Simulation summary

crystal; symmetry; system; functional; result; experimental value
SrRh5P2; Immm; -; DFT (r2SCAN); "lattice constant a 3.901 angstrom; b 6.731 angstrom; unit-cell parameter c 9.618 angstrom; density 8.732 g cm⁻³; mean nearest-neighbour (NN) spacing 2.390 angstrom; mean Rh NN distance 2.284 angstrom"; -
Ca2AsH; Cmcm; substitutional bismuth on the calcium site (12-fold site), 1 in 16; DFT (r2SCAN); "lattice constant a 4.116 angstrom; b 12.58 angstrom; unit-cell parameter c 6.560 angstrom; average distance from the dopant site to its 2 nearest neighbors 3.057 angstrom; relative change in mean atomic volume 0.309 %"; -
InPb2I5; Fmmm; substitutional thallium on the indium site, 1 in 4; hybrid DFT (HSE06); "lattice constant a 12.69 angstrom; b 12.70 angstrom; unit-cell parameter c 15.55 angstrom; average distance from the dopant site to its 10 nearest neighbors 3.832 angstrom; relative change in mean atomic volume 0.353 %"; -
SrAs; P-6m2; -; DFT (r2SCAN); "lattice constant a 4.856 angstrom; unit-cell parameter c 6.092 angstrom; density 4.338 g cm⁻³; mean nearest-neighbour (NN) spacing 2.912 angstrom; minimum distance between any two atoms 2.627 angstrom"; -
Sc5Bi4Se; I4/mmm; -; DFT (r2SCAN); "lattice constant a 4.186 angstrom; unit-cell parameter c 29.49 angstrom; density 7.324 g cm⁻³; mean nearest-neighbour (NN) spacing 2.882 angstrom; minimum distance between any two atoms 2.731 angstrom"; -
LaTaN2O; Pmc21; -; DFT (r2SCAN); "lattice constant a 8.152 angstrom; b 5.702 angstrom; unit-cell parameter c 5.735 angstrom"; -
A-gadolinia; -; substitutional scandium on the gadolinium site, 1 in 12; DFT-PBEsol; "lattice constant a 3.679 angstrom; unit-cell parameter c 5.831 angstrom; average distance from the dopant site to its 7 nearest neighbors 2.353 angstrom; relative change in mean atomic volume -1.297 %"; -
TaW3S6Se2; Pmm2; substitutional chlorine on the selenium site, 1 in 4; r2SCAN+D3(BJ); "lattice constant a 3.228 angstrom; b 12.48 angstrom; unit-cell parameter c 5.586 angstrom; average distance from the dopant site to its 3 nearest neighbors 2.482 angstrom; relative change in mean atomic volume -1.042 %"; -
Hf3Ge2; P4/mbm; substitutional cobalt on the hafnium site (6-fold site), 8.33% Co; DFT (r2SCAN); "lattice constant a 7.134 angstrom; unit-cell parameter c 3.592 angstrom; average distance from the dopant site to its 6 nearest neighbors 2.600 angstrom; relative change in mean atomic volume -2.511 %"; -
strontium molybdate (SrMoO4); P21/c; -; hybrid DFT (HSE06); "lattice constant a 7.154 angstrom; b 7.553 angstrom; unit-cell parameter c 8.788 angstrom; angle β between the conventional lattice vectors a and c 126.9 degrees"; -
Ca2LaCu4Ga2; C2/m; -; DFT (r2SCAN); "lattice constant a 10.45 angstrom; b 4.272 angstrom; unit-cell parameter c 8.245 angstrom"; -
Ta3W3Mo; Cm; -; DFT (r2SCAN); "lattice constant a 4.595 angstrom; b 3.210 angstrom; unit-cell parameter c 15.96 angstrom"; -
LaTaO4; Cmc21; Sn substituting for Ta, 1 in 4; hybrid DFT (HSE06); "lattice constant a 3.939 angstrom; b 14.64 angstrom; unit-cell parameter c 5.694 angstrom; average distance from the dopant site to its 6 nearest neighbors 2.045 angstrom; relative change in mean atomic volume -0.114 %"; -
CdZn3SeTe3; R3m; I substituting for Te (site 3 of 3), 1 in 12; DFT (r2SCAN); "lattice constant a 4.363 angstrom; unit-cell parameter c 42.54 angstrom; average distance from the dopant site to its 4 nearest neighbors 2.883 angstrom; relative change in mean atomic volume 2.033 %"; -
vanadium ditelluride (VTe2); P-3m1; -; rVV10; "lattice constant a 3.754 angstrom; unit-cell parameter c 6.525 angstrom"; a = 3.689, c = 6.405 Å (CdI2 type)
Mg2Ir5B2As; P4/mbm; -; DFT (r2SCAN); "lattice constant a 9.400 angstrom; unit-cell parameter c 2.960 angstrom"; -
Ru2B3; P63/mmc; Al substituting for B (6-fold site), 1 in 24; DFT (r2SCAN); "lattice constant a 2.930 angstrom; unit-cell parameter c 12.89 angstrom; average distance from the dopant site to its 6 nearest neighbors 2.324 angstrom; relative change in mean atomic volume 2.427 %"; -
Fe2PtNi5; R3m; Ru substituting for Fe (next to 6 Fe and 6 Ni), 12.5% Ru; DFT (r2SCAN); "lattice constant a 2.572 angstrom; unit-cell parameter c 49.41 angstrom; average distance from the dopant site to its 12 nearest neighbors 2.557 angstrom; relative change in mean atomic volume 0.647 %"; -
Zr2Ga; I4/mcm; -; DFT (r2SCAN); "lattice constant a 6.714 angstrom; unit-cell parameter c 5.418 angstrom; density 6.857 g cm⁻³; mean nearest-neighbour (NN) spacing 2.825 angstrom; mean bond length at the Ga site for 10-fold coordination 2.848 angstrom"; a = 6.712, c = 5.443 Å (CuAl2 type)
Zn3N2; Ia-3; Co substituting for Zn, 1 in 24; DFT (r2SCAN); "lattice constant a 9.712 angstrom; average distance from the dopant site to its 4 nearest neighbors 2.074 angstrom; relative change in mean atomic volume -0.130 %"; -
HgZnSeTe; P3m1; -; DFT (r2SCAN); "lattice constant a 4.323 angstrom; unit-cell parameter c 14.35 angstrom; density 6.756 g cm⁻³; mean nearest-neighbour (NN) spacing 2.631 angstrom; minimum distance between any two atoms 2.585 angstrom"; -
vanadium(V) oxide (V2O5); Cc; -; DFT (r2SCAN); "lattice constant a 7.334 angstrom; b 7.412 angstrom; unit-cell parameter c 8.891 angstrom"; -
In4AlP2As3; Imm2; -; DFT (r2SCAN); "lattice constant a 4.189 angstrom; b 4.200 angstrom; unit-cell parameter c 29.73 angstrom"; -
InGaAl2O6; R3m; substitutional lead on the indium site, 1 in 4; DFT (r2SCAN); "lattice constant a 3.171 angstrom; unit-cell parameter c 36.03 angstrom; average distance from the dopant site to its 6 nearest neighbors 2.277 angstrom; relative change in mean atomic volume 1.584 %"; -